At the PBE0-D3(BJ)//ωB97X-D3(BJ) level, the gas-phase dissociative electron attachment e⁻ + Ir(Me-amd)2 → Ir(Me-amd)⁻ (rearranged) + Me-amd (Me-amd: N,N'-dimethylacetamidinato) (remark: not checked against measurements; includes a large, rough spin-orbit shift) shows a minimum energy thermochemically required for the reaction at 0 K of 4.25 eV. According to B2GP-PLYP-D3(BJ)//ωB97X-D3(BJ), the gas-phase dissociative ionization e⁻ + SiMe3(SMe) → SiMe2(SMe)⁺ + CH3 + 2 e⁻ (remark: not checked against measurements) has a minimum energy thermochemically required for the reaction at 0 K of 9.75 eV. At the ωB97M-V//ωB97X-D3(BJ) level, the NH2⁺ + Ta(NH2) + 2e⁻ fragmentation channel of gas-phase Ta(NH2)2 under electron impact (remark: not checked against measurements) shows a minimum energy thermochemically required for the reaction at 0 K of 15.49 eV. According to B2GP-PLYP-D3(BJ)//ωB97X-D3(BJ), the gas-phase dissociative electron attachment e⁻ + AlMe2(AsH3) → AlMe2⁻ + AsH3 (remark: not checked against measurements) has a minimum energy thermochemically required for the reaction at 0 K of -0.49 eV. At the r²SCAN-D4//ωB97X-D3(BJ) level, ion-pair production in the gas phase (e + BCl(NH3) → B(NH3)⁺ + Cl⁻ + e) (remark: not checked against measurements) shows a minimum energy thermochemically required for the reaction at 0 K of 7.48 eV. At the PBE0-D3(BJ)//ωB97X-D3(BJ) level, the gas-phase electron-impact dissociative ionization e + HNC → NH⁺ + C + 2e (parent molecule: hydrogen isocyanide) (remark: a ground state's spin is unsure) shows a minimum energy thermochemically required for the reaction at 0 K of 22.67 eV. At the CCSD(T)//ωB97X-D3(BJ) level, electron-impact ion-pair formation from gas-phase CrO2(OH) yielding CrO2⁺ and OH⁻ (remark: not checked against measurements; some of this molecule's thresholds have a large triples correction; spin-contaminated) shows a minimum energy thermochemically required for the reaction at 0 K of 11.82 eV. At the CCSD(T)//ωB97X-D3(BJ) level, the gas-phase ion-pair formation e⁻ + SbMe2(iPr) → SbMe2⁻ + iPr⁺ + e⁻ (remark: not checked against measurements) shows a minimum energy thermochemically required for the reaction at 0 K of 8.79 eV. According to CCSD(T)//ωB97X-D3(BJ), electron-impact dissociative attachment of CO(OH)2 gas forming C(OH)2 and O⁻ (parent molecule: carbonic acid) (remark: not checked against measurements) has a minimum energy thermochemically required for the reaction at 0 K of 5.26 eV. According to B2GP-PLYP-D3(BJ)//ωB97X-D3(BJ), the gas-phase dissociative electron attachment e⁻ + GeMe3(NHtBu) → GeMe2(NHtBu)⁻ + CH3 (remark: not checked against measurements) has a minimum energy thermochemically required for the reaction at 0 K of 1.98 eV. At the ωB97M-V//ωB97X-D3(BJ) level, the gas-phase dissociative ionization e⁻ + CF3SH → CF3S + H⁺ + 2 e⁻ (parent molecule: trifluoromethanethiol) (remark: not checked against measurements) shows a minimum energy thermochemically required for the reaction at 0 K of 17.31 eV. At the CCSD(T)//ωB97X-D3(BJ) level, ion-pair production in the gas phase (e + TeHI → TeH⁺ + I⁻ + e) (remark: not checked against measurements) shows a minimum energy thermochemically required for the reaction at 0 K of 7.57 eV. At the r²SCAN-D4//ωB97X-D3(BJ) level, the gas-phase dissociative electron attachment e⁻ + InMe2(CH2tBu) → InMe2 + CH2tBu⁻ (remark: not checked against measurements) shows a minimum energy thermochemically required for the reaction at 0 K of 2.36 eV. At the CCSD(T)//ωB97X-D3(BJ) level, ion-pair production in the gas phase (e + NbFCl3 → NbCl3⁺ + F⁻ + e) (remark: not checked against measurements) shows a minimum energy thermochemically required for the reaction at 0 K of 10.21 eV. According to ωB97M-V//ωB97X-D3(BJ), dissociative ionization of gaseous MoF4(NH2) to MoF4⁺ + NH2 + 2e⁻ by electron impact (remark: not checked against measurements) has a minimum energy thermochemically required for the reaction at 0 K of 12.49 eV. According to CCSD(T)//ωB97X-D3(BJ), the gas-phase ion-pair formation e⁻ + BH2(PH3) → BH2⁻ + PH3⁺ + e⁻ (remark: not checked against measurements; a ground state's spin is unsure) has a minimum energy thermochemically required for the reaction at 0 K of 11.02 eV. At the r²SCAN-D4//ωB97X-D3(BJ) level, electron-impact dissociative attachment of TiF(OH)3 gas forming Ti(OH)3 and F⁻ (remark: not checked against measurements) shows a minimum energy thermochemically required for the reaction at 0 K of 2.77 eV. According to B2GP-PLYP-D3(BJ)//ωB97X-D3(BJ), the electron-induced loss of a singly charged iodine cation from gas-phase FeI(CO)3 leaving neutral Fe(CO)3 and 2 free electrons (remark: not checked against measurements; includes a large, rough spin-orbit shift; a ground state's spin is unsure; spin-contaminated) has a minimum energy thermochemically required for the reaction at 0 K of 12.88 eV. According to ωB97M-V//ωB97X-D3(BJ), dissociative electron attachment to gas-phase CHFCl yielding CFCl⁻ + H (remark: not checked against measurements) has a minimum energy thermochemically required for the reaction at 0 K of 2.17 eV. According to CCSD(T)//ωB97X-D3(BJ), the gas-phase dissociative electron attachment e⁻ + GeCl(OMe) → Ge(OMe)⁻ + Cl (remark: not checked against measurements) has a minimum energy thermochemically required for the reaction at 0 K of 3.58 eV. According to ωB97M-V//ωB97X-D3(BJ), the gas-phase ion-pair formation e⁻ + InMe(hfac) → In(hfac)⁻ + CH3⁺ + e⁻ (hfac: hexafluoroacetylacetonato) (remark: not checked against measurements) has a minimum energy thermochemically required for the reaction at 0 K of 8.85 eV. According to CCSD(T)//ωB97X-D3(BJ), ion-pair production in the gas phase (e + AsH2 → AsH⁺ + H⁻ + e) (remark: not checked against measurements) has a minimum energy thermochemically required for the reaction at 0 K of 11.72 eV. At the ωB97M-V//ωB97X-D3(BJ) level, the gas-phase ion-pair formation e⁻ + GeMe2(OMe)2 → GeMe2(OMe)⁺ + OCH3⁻ + e⁻ (remark: not checked against measurements) shows a minimum energy thermochemically required for the reaction at 0 K of 8.83 eV. At the B2GP-PLYP-D3(BJ)//ωB97X-D3(BJ) level, the gas-phase dissociative electron attachment e⁻ + Zr(OMe)2 → Zr(OMe)⁻ + OCH3 (remark: not checked against measurements; a ground state's spin is unsure; spin-contaminated) shows a minimum energy thermochemically required for the reaction at 0 K of 4.75 eV. At the B2GP-PLYP-D3(BJ)//ωB97X-D3(BJ) level, the gas-phase ion-pair formation e⁻ + AlH2(NEtMe2) → AlH(NEtMe2)⁺ + H⁻ + e⁻ (remark: not checked against measurements) shows a minimum energy thermochemically required for the reaction at 0 K of 7.95 eV. According to ωB97M-V//ωB97X-D3(BJ), the gas-phase dissociative ionization e⁻ + Rh(MeCp)(C2H4)2 → Rh(MeCp)(C2H4)⁺ + C2H4 + 2 e⁻ (remark: not checked against measurements) has a minimum energy thermochemically required for the reaction at 0 K of 8.02 eV. At the CCSD(T)//ωB97X-D3(BJ) level, the gas-phase electron-impact dissociative ionization e + B2Br4 → BBr2BBr⁺ + Br + 2e (parent molecule: diboron tetrabromide) (remark: not checked against measurements) shows a minimum energy thermochemically required for the reaction at 0 K of 11.32 eV. According to r²SCAN-D4//ωB97X-D3(BJ), the gas-phase dissociative electron attachment e⁻ + ZrCl3(OSiH3) → ZrCl3⁻ + SiH3O (remark: not checked against measurements; a ground state's spin is unsure) has a minimum energy thermochemically required for the reaction at 0 K of 4.25 eV. According to ωB97M-V//ωB97X-D3(BJ), the gas-phase dissociative electron attachment e⁻ + PH2(NHtBu) → PH2⁻ + NHtBu (remark: not checked against measurements) has a minimum energy thermochemically required for the reaction at 0 K of 1.87 eV. According to r²SCAN-D4//ωB97X-D3(BJ), the gas-phase ion-pair formation e⁻ + CuH(hfac) → Cu(hfac)⁺ + H⁻ + e⁻ (hfac: hexafluoroacetylacetonato) (remark: not checked against measurements) has a minimum energy thermochemically required for the reaction at 0 K of 9.81 eV. At the B2GP-PLYP-D3(BJ)//ωB97X-D3(BJ) level, the NH2⁺ + SnF(NH2)2 + 2e⁻ fragmentation channel of gas-phase SnF(NH2)3 under electron impact (remark: not checked against measurements) shows a minimum energy thermochemically required for the reaction at 0 K of 14.15 eV. At the B2GP-PLYP-D3(BJ)//ωB97X-D3(BJ) level, the gas-phase ion-pair formation e⁻ + HfCpBr → HfCp⁺ + Br⁻ + e⁻ (remark: not checked against measurements; a ground state's spin is unsure) shows a minimum energy thermochemically required for the reaction at 0 K of 7.58 eV.